Within MVS, hexagonal Nb2NiAl3 in P63/mmc, No. 194 (+1.2% equibiaxial strain in (10-10)) is found to have a calculated E_gap of 0.00 eV.